Computed values

ZrGeSi2O8 (space group Pm) was studied in PBEsol, where its CBM effective mass equals 0.66 m₀.
MgZnO2 (space group Pmc21) was studied in r2SCAN, where its CBM effective mass equals 0.30 m₀.
HgAlGaSe₄ (space group I4̄, no. 82) was studied in PBEsol+D3, where its CBM effective mass equals 0.14 m₀.
A sheet of InAl2GaSe6 (+1.2% biaxial strain in its plane) was studied in optB88-vdW, where its CBM effective mass equals 0.40 m₀.
Na₂PtO₂ (space group Immm, no. 71) (ε_biax = -2.4% in the (001) plane) was studied in TPSS, where its CBM effective mass equals 0.84 m₀.
B₅AsSb₄ (space group R3m, no. 160) was studied in PBEsol, where its CBM effective mass equals 0.31 m₀.
Within PBEsol, monoclinic WO₃ (space group P2₁/c, no. 14) (remark: doubtful) is found to have a CBM effective mass of 0.44 m₀. Measurements on it find an electron mass of 0.9 m_e (298 K, approximate value).
Within LDA, Nb₂O₅ (space group Pmm2, no. 25) is found to have a CBM effective mass of 0.54 m₀. As measured, Nb2O5 (phase not stated) has an electron mass of 3 m_e (density-of-states).